DFT results

With HSE12s, we obtain for orthorhombic BaNb$_{6}$ZnO$_{9}$ (space group I2$_{1}$2$_{1}$2$_{1}$) (well-separated dopants) a density of states within about 0.4 eV of the Fermi level of 0.261 states/eV per atom. With r2SCAN meta-GGA, we obtain for rhombohedral Y$_{8}$Ge$_{3}$PS$_{4}$ (space group R-3m) a density of states within about 0.4 eV of the Fermi level of 0.185 states/eV per atom. Calculations on Fe incorporated on the Al sublattice ($\mathrm{Fe_{Al}}$) (next to 1 Al and 4 Au) in tetragonal Ba$_{2}$Au$_{2}$Al$_{6}$Si$_{3}$ (space group I4mm) (substitution level 1/12) with HSE06 hybrid DFT yield a density of states within about 0.4 eV of the Fermi level of 0.270 states/eV per atom, a spin polarisation near the Fermi level of 1.35 %, a net spin moment of the cell of 3.533 μB and a largest spin moment on one atom of 3.598 μB. Calculations on cubic BaAgSi (space group P2$_{1}$3) with r2SCAN meta-GGA yield a density of states within about 0.4 eV of the Fermi level of 0.502 states/eV per atom. With MS-B86bl, we obtain for Ca incorporated on the Sn sublattice ($\mathrm{Ca_{Sn}}$) in cubic Nb$_{3}$Sn (substitution level 1/8) a density of states within about 0.4 eV of the Fermi level of 1.083 states/eV per atom. Calculations on trigonal GdAl$_{2}$Si$_{2}$ (space group P-3m1) with PBEsol+U yield a density of states within about 0.4 eV of the Fermi level of 0.314 states/eV per atom, a spin polarisation near the Fermi level of 7.60 % and a largest spin moment on one atom of 6.927 μB. Calculations on a neutral vacant Pt site ($\mathrm{Va_{Pt}}$) in rhombohedral Ba$_{2}$PtGa (space group R3m) (28-atom supercell) with DFT (PBEsol) yield a density of states within about 0.4 eV of the Fermi level of 0.908 states/eV per atom. Calculations on tetragonal Ba$_{2}$Au$_{4}$ZnGe$_{3}$ (space group P-4m2) with r2SCAN meta-GGA yield a density of states within about 0.4 eV of the Fermi level of 0.410 states/eV per atom. Calculations on F substituting for C in rock-salt ZrC (space group Fm-3m) (1 in 16) with HSE06 hybrid DFT yield a density of states within about 0.4 eV of the Fermi level of 0.167 states/eV per atom. With HSE06 hybrid DFT, we obtain for B incorporated on the N sublattice ($\mathrm{B_{N}}$) in hexagonal Ti$_{4}$ZnInN$_{2}$ (space group P-6m2) (substitution level 1/8) a density of states within about 0.4 eV of the Fermi level of 0.309 states/eV per atom. Calculations on tetragonal ZrRuRh$_{2}$ (space group P4/mmm) with mBEEF yield a density of states within about 0.4 eV of the Fermi level of 0.939 states/eV per atom. Calculations on Ni incorporated on the Ru sublattice ($\mathrm{Ni_{Ru}}$) in cubic VMnRuZn (space group F-43m) (substitution level 1/8) with DFT (PBEsol) (remark: doubtful) yield a density of states within about 0.4 eV of the Fermi level of 0.728 states/eV per atom, a spin polarisation near the Fermi level of -58.60 %, a net spin moment of the cell of 13.41 μB and a largest spin moment on one atom of 2.350 μB. With DFT-LDA, we obtain for C11b Cr$_{2}$Al a density of states within about 0.4 eV of the Fermi level of 0.791 states/eV per atom. Calculations on orthorhombic Ti2TaMoAl8 (space group Pmm2, #25) with DFT-LDA yield a density of states within about 0.4 eV of the Fermi level of 0.536 states/eV per atom. Calculations on Cd incorporated on the Al sublattice ($\mathrm{Cd_{Al}}$) in tetragonal MoCuAl$_{4}$ (space group I4/mmm) (substitution level 1/16) with DFT (PBEsol) yield a density of states within about 0.4 eV of the Fermi level of 0.175 states/eV per atom. With rev-vdW-DF2, we obtain for Y8GaTe4S3 (space group R-3m) a density of states within about 0.4 eV of the Fermi level of 0.398 states/eV per atom.